Computed values

A fluorine atom occupying a nitrogen lattice site in alpha-gallium nitride (charge +2) was studied in r²SCAN (remark: such values missed their lab check, which had only other elements), where its initial-state Ga 2p BE shift vs. the perfect crystal (avg. of 3 atoms, 2.2 Å from defect center) equals 1.55 eV and its initial-state Ga 2p core-level shift ΔE$_B$ with respect to the perfect crystal for the atom at 2.3 Å from the defect centre equals 1.54 eV.